DFT results

FeTiSnO6 (P-1); r2SCAN+U+rVV10 (remark: the magnetic order is undecided); maximum local moment m_max 3.95 μ_B; magnetisation μ_0M 0.06 T; energy of the lowest non-ferromagnetic order relative to the ferromagnetic state -104 meV per magnetic atom